First-principles data

hybrid DFT (HSE06) run on Cu₃Pt [No. 221], Fe_Cu center, 1 in every 24 substituted finished: substitution energy E_sub = -0.4 eV
DFT (PBEsol) run on Fe₂ZrBa₃O₉ [No. 164], S_O center (next to 2 Fe), with 11.1% sulfur (remark: doubtful: the moment doesn't fit the electron count, so bands are partly filled on this k-mesh) finished: calculated occupied-unoccupied gap = 0.000 eV
MACE-MPA-0 (machine-learned potential) run on Ni₇Rh₃ [No. 12] finished: heat of formation = 0.0 eV atom⁻¹
MS-PBEl run on BiMo₆Se₈ [No. 148], W_Mo center, 1 in every 12 substituted (remark: doubtful: it includes the strain energy of another functional's geometry) finished: substitution energy E_sub = 0.6 eV
hybrid DFT (HSE06) run on Zn₂Hg₂MgTe₅ [No. 160], Ga_Hg center (site 1 of 2), 1 in every 8 substituted (remark: doubtful: it includes the strain energy of another functional's geometry) finished: substitution energy E_sub = 0.6 eV
DFT (r2SCAN) run on Al₃Mn [No. 136] finished: maximum local spin moment = 1.175 μ_B
r²SCAN+rVV10 run on InGa2Sb3 [Cc], Zn substituting for Ga (site 1 of 2), 1 in 12 finished: calculated widest DOS gap near the Fermi level EF = 0.344 eV, calculated occupied-unoccupied gap = 0.000 eV
hybrid DFT (HSE06) run on Sn₃Au₆Pd₇ [No. 123], neutral Va_Sn center (next to 4 Au and 8 Pd), 32-atom supercell, referenced to the pure elements (remark: doubtful: it includes the strain energy of another functional's geometry) finished: defect formation enthalpy ΔHf = 2.1 eV
hybrid DFT (HSE06) run on Ba2CuN2 [I4/mmm], (100) surface, 4.0 Å film finished: calculated electronic band gap = 0.0 eV
HSE12s run on Cs5HF4 [I4/m] finished: calculated minimum vertical band gap = 4.748 eV
hybrid DFT (HSE06) run on Ni₂TbP₂ (100) surface [No. 139], d_slab = 7.7 Å (remark: doubtful) finished: density of states within about 0.2 eV of the Fermi energy = 0.266 states/eV per atom
DFT (PBEsol) run on AlBiF₆ [No. 148], neutral Va_Bi center, calculated in a cell of 32 atoms finished: total spin moment per cell = 3 μ_B, maximum local spin moment = 0.195 μ_B
HISS+SOC run on GaAlPd₂Mg₆ [No. 25] finished: density of states within about 0.4 eV of the Fermi energy = 0.301 states/eV per atom
MACE-MPA-0 (machine-learned potential) run on CoIr₂Mn [No. 119] finished: lowest zone-center optical phonon frequency (negative if imaginary) = 113.8 1/cm
DFT (r2SCAN) run on HfTiPd4Al2 [P-6m2], (11-20) surface, 6.3 Å film finished: surface energy γ = 1.9 J m-2
r²SCAN-L run on Mg7Zn2Al2 [C2/m], (100) surface, 10.6 Å film finished: electron work function = 3.7 eV